We ran DFT-LDA on TaTiCSi [R3m, no. 160] and found that its density of states within about 0.2 eV of the Fermi energy is 0.607 states/eV per atom and its mean Fermi speed is 4.264 10⁵ m/s.
When ZrTi3Si3Ge [Pm] (+1.5% biaxial strain in the (010) plane) is calculated with DFT (PBE), the theoretical Eg is 0.0 eV.
We ran DFT (PBE) on CuInGeS4 [I-4] (+2.4% biaxial strain in the (001) plane, other dimensions held) and found that its ⟨dNN⟩ is 2.321 angstrom, its min. In–1NN distance is 2.534 angstrom and its maximum distance from In to its first-shell neighbors is 2.534 angstrom.
We ran rSCAN on MnP-type iron monoarsenide [Pnma, no. 62] (remark: doubtful) and found that its density of states within about 0.2 eV of the Fermi energy is 0.092 states/eV per atom.
When Y2InGaO6 [P-3m1] is calculated with DFT (PBEsol), the ΔHf is -2.4 eV per atom.
We ran HSE06@PBE on zinc metasilicate (ZnSiO3) [Ibam, no. 72] and found that its theoretical Eg is 5.3 eV.
We ran DFT (PBE) on ordered Mg0.8Zn0.2S [I4/m, no. 87] and found that its lowest optical phonon frequency at Γ (imaginary shown as negative) is 32.01 cm^-1.
When rhombohedral AlBiO3 [R3c, no. 161] (-2.25% equibiaxial strain in (0001)) is calculated with HSE06@PBE, the theoretical lowest direct band-gap energy E_dir is 4.004 eV.